Calculated properties

[HSE] CsCdNpTe3 (Cmcm): calculated band-gap energy = 1.73 eV
[r²SCAN] ScCoGe3 (Cmmm): average interband contribution to Im(ε) in the 800–2500 nm range = 17
[r²SCAN] Er2Re3Si5 (P4/mnc): ρλ product along the least favorable axis = 74.4 ×10⁻¹⁶ Ω m²
[r²SCAN] Li3Cu2Ge2 (R-3m): interband ε_2 at 0.5 eV = 53, interband ε_2 at 0.75 eV = 38, interband ε_2 at 1 eV = 28, interband ε_2 at 1.25 eV = 18, interband ε_2 at 1.5 eV = 11, interband ε_2 at 2 eV = 7.4
[r²SCAN] Zr2V4Ga3N3 (C2/c): magnetic moment = 0.00 μ_B/atom
[r²SCAN] BaPt2Sn2 (P4/nmm): Ba 5d contribution to N(E_F) in states per eV per Ba atom = 0.49, Pt 5d contribution to N(E_F) in states per eV per Pt atom = 0.27, Sn 5s contribution to N(E_F) in states per eV per Sn atom = 0.044, Sn 5p contribution to N(E_F) in states per eV per Sn atom = 0.52
[r²SCAN] HfVGe (I4/mmm): electric field gradient (EFG) V_zz at hafnium nuclei = -9.95 ×10²¹ V/m², Hf quadrupolar asymmetry parameter η_Q = 0.00, Hf NQCC (absolute value) = 811 MHz, highest ν_NQR(Hf) = 174 MHz, electric field gradient (EFG) V_zz at vanadium nuclei = -1.39 ×10²¹ V/m², V quadrupolar asymmetry parameter η_Q = 0.45
[r²SCAN+rVV10] Sb2S (P-3m1): interband ε_2 at 3 eV = 24, interband ε_2 at 5 eV = 6.4
[r²SCAN] Ba2RhIrN2 (Pmmm): interband ε_2 at 3 eV = 7.1, interband ε_2 at 5 eV = 3.8
[HSE] CsNaZnTe2 (C2/c): calculated E_g (direct) = 2.74 eV, calculated band gap including spin-orbit coupling = 2.55 eV, calculated lowest direct energy gap with spin–orbit effects = 2.55 eV
[r²SCAN] VMoIrPt (Pmmm): real part of the dielectric constant at a wavelength of 633 nm = 3.9, imaginary dielectric function ε_2(633 nm) = 43
[r²SCAN] Sc3SiC (Pm-3m): interband ε_2 at 3 eV = 12, interband ε_2 at 5 eV = 8.6